Formula	Case	Method	Remark	Ground-state QTAIM charge of Ni [e]	Bader atomic charge q(Ni) in the core-hole final state, hole charge counted [e]
clean (010)-oriented NiSi surface (Pnma convention, b shorter than a and c)	surface Ni atom (bonded to 6 Si, and to Co of the adsorbate; 1.4 Å below the adsorbate-free surface's top heavy atom) beside intact adsorbed CoCp(CO)2, surface coverage 0.89 nm⁻²	r²SCAN on r²SCAN+rVV10 geometries	the thin slab distorts; the surface is metastable, as it has a lower form; partly dissociated, with a bond stretched by over 18%; a bond of the surface opens	-0.48	-0.09
clean (110) surface of NiAl	surface Ni atom (bonded to 8 Al and 6 Ni; 2.1 Å below the surface's top heavy atom; one of 8 alike)	r²SCAN on r²SCAN+rVV10 geometries	-	-1.69	-0.78